Computed values

Ti3GaC (space group Pm-3m)
functional: RPA@PBEsol
remark: doubtful: it includes the strain energy of another functional's geometry
formation energy: -0.67 eV/atom

LaCo2B2 (space group I4/mmm), +1.5% uniaxial strain along [001]
functional: r²SCAN
density of states within about 0.2 eV of the Fermi level: 0.427 states/eV per atom
energy relative to the unstrained cell: 1.501 meV/atom
uniaxial stress, positive in tension: 2.396 GPa

cubic TiMnFe4 (space group F-43m)
functional: r²SCAN
remark: doubtful
net magnetic moment: 1.90 μB/atom

monoclinic RuPd5 (space group C2/m), -0.8% uniaxial strain along [100]
functional: MACE-MPA-0 (machine-learned potential)
energy relative to the unstrained cell: 0.534 meV/atom
uniaxial stress, positive in tension: -1.416 GPa